According to HSE06+SOC, p-type conduction in 2H-MoSe₂ (P6₃/mmc) has a Seebeck coefficient at 300 K (doping 1e+18 per cm³) of 472 μV/K, a Seebeck coefficient at 300 K (doping 1e+19 per cm³) of 277 μV/K, a Seebeck coefficient at 300 K (doping 1e+20 per cm³) of 115 μV/K and a Seebeck coefficient at 300 K (doping 1e+21 per cm³) of 45 μV/K.
At the r2SCAN+U level, CaNiPd₃O₈ (R3̄m) shows a highest phonon frequency of 623 cm-1, a highest longitudinal phonon frequency at gamma of 622 cm-1, a mean phonon frequency of 387 cm-1, a Debye temperature of the mean phonon frequency of 743 K, a widest phonon gap of 0 cm-1 and a zero point energy of 72.1 meV/atom.